| Compound | Space group | Case | Theory | Remark | Hole mass (harmonic mean over directions) [m_e] |
|---|---|---|---|---|---|
| beta-Al2TiO5 | Cmcm | - | TASK | - | 1.077 |
| C2N2Te3 | #62 | - | LDA | doubtful | 0.761 |
| La2NiHfO6 | #148 | - | r2SCAN | not the ground state; doubtful | 0.986 |
| C6H8N10O10 | #2 | at 1.5 GPa | HISS | doubtful | 2.329 |